Simulation summary

crystal; space group; case; method; result
CaCdAsI; Pmm2; +2% strain applied along the [001] axis; PBE+D4; volume 37.9 Å³/atom
TaNbO5; P2/m; -; DFT (PBEsol); "shortest distance from Ta to its first shell of neighbours 1.920 Å; longest distance from Ta to its first shell of neighbours 2.071 Å"